With DFT (r2SCAN), we obtain for copper magnesium indium sulfide (CuMgIn4S8) [R3m] a nearest neighbours (Cu–S) of 2.33 Å, a nearest neighbours (In–S) of 2.46 Å and a nearest neighbours (Mg–S) of 2.58 Å.

Calculations on C7H5FN3S4 [P-421m] with r2SCAN+rVV10 yield a nearest neighbours (C–H) of 1.09 Å, a nearest neighbours (C–N) of 1.31 Å, a nearest neighbours (C–F) of 1.34 Å, a nearest neighbours (C–C) of 1.38 Å, a nearest neighbours (N–S) of 1.65 Å and a nearest neighbours (C–S) of 1.73 Å.